Simulation summary

Q: What does isotropic Eliashberg theory in PBEsol give for Ba3Pd6In5 [#71]?
A: The isotropic Migdal–Eliashberg critical temperature is 0.4 K.

Q: What does isotropic Eliashberg theory in r2SCAN give for MgRhIn4 [#140]?
A: The isotropic Migdal–Eliashberg critical temperature is 1.8 K.